Simulation summary

PBEsol predicts that ScHfN2 [R-3m] has a resistivity at 300 K of a square wire 8 nm wide, with spin-orbit coupling of 23.9 μΩ cm.

PBEsol predicts that Hf6NiSb2 (hafnium nickel antimonide) [P-62m] has a resistivity at 300 K of a square wire 8 nm wide, with spin-orbit coupling of 20.7 μΩ cm.

PBEsol predicts that AgSn2Se3 (silver tin selenide) [Immm] has a resistivity at 300 K of a square wire 8 nm wide, with spin-orbit coupling of 51.6 μΩ cm.

PBEsol predicts that Sc2TaC2 [P-3m1] has a resistivity at 300 K of a square wire 8 nm wide, with spin-orbit coupling of 23.4 μΩ cm.